We ran r2SCAN meta-GGA on AsCdPPb (space group R3m) and found that its volume is 28.5 Å³ per atom.

We ran DFT (PBEsol) on ordered Mg₀.₄Cd₀.₄Hg₀.₂Te (space group Imm2) and found that its hole mass (harmonic mean over directions) is 0.232 m_e, its shear modulus (Hill average) is 12.90 GPa, its Young's modulus (Hill average) is 34.87 GPa, its Poisson's ratio (Hill average) is 0.351 and its longitudinal speed of sound in a polycrystal is 3.213 km/s.